Calculated properties

compound	system	method	remark	result
reaction hfac* → CF2C(O)CHC(CF3)O* + F* on Al/Cu-terminated θ-CuAl2(101)	hfac: hexafluoroacetylacetonate	RPBE//rev-vdW-DF2	not checked against measurements; the surface itself rearranges	energy change of the surface reaction, each species adsorbed on its own -1.88 eV
*SiHN(C(CH3)(NCH3))(CH3) → *Me-amd + *SiH on CoSi2(110) (Co/Si-term.)	Me-amd: N,N'-dimethylacetamidinate	rev-vdW-DF2	not checked against measurements	energy change of the surface reaction, each species adsorbed on its own -0.58 eV
*CH3CH2OH → *CH3CH2O + *H on PF3*-precovered Ir(111), 2.9 PF3* nm⁻²	A = 1.03 nm²	RPBE//rev-vdW-DF2	not checked against measurements	energy change of the surface reaction, each species adsorbed on its own 0.48 eV
low-cristobalite SiO2(101) carrying 4.9 single (Q³) SiOH groups per 100 Å²	reaction O-GaEt2* + OH → O-GaEt(CH2CH2)* + H2O (hydrogen abstraction by a radical; following O-H* + GaEt3 → O-GaEt2* + C2H6; the grafted Ga is bonded to one O and one OH of the surface), simulation cell of area 1.63 nm²	r²SCAN+rVV10	not checked against measurements	ΔE_rxn (separated reactants → separated products) -1.00 eV; ΔE (separated reactants → adsorbed products, before desorption) -1.58 eV; energy required to desorb the gaseous product 0.58 eV
reaction CH3OH* → CH3* + OH* on Ru(10-15) precovered with 1.8 acac per nm²	1.69 nm² cell, acac: acetylacetonate	r²SCAN+rVV10//rev-vdW-DF2	not checked against measurements	energy change of the surface reaction, each species adsorbed on its own -1.13 eV
reaction H2* + Cl* → HCl* + H* on Al-terminated RuAl(100) precovered with 5.6 Cl per nm²	A = 1.07 nm²	RPBE//rev-vdW-DF2	not checked against measurements; an adsorbed state may be short-lived; the search may have missed a lower arrangement of the layer	energy change of the surface reaction, each species adsorbed on its own 0.53 eV
HCOO* dissociation to CO2* + H* at the (100) surface of rhodium	-	optB88-vdW//rev-vdW-DF2	not checked against measurements	energy change of the surface reaction, each species adsorbed on its own 0.11 eV
unmodified anatase TiO2(001)	etch step SF4(g) → F (on 1 Ti) + SF3 (on 1 O), with the surface's Ti-O parted (SF4 breaking its S-F bond), cell area 1.28 nm²	rev-vdW-DF2//r²SCAN+rVV10	not checked against measurements; the surface is metastable, as it has a lower form	reaction energy from the separated reactants to the product -2.16 eV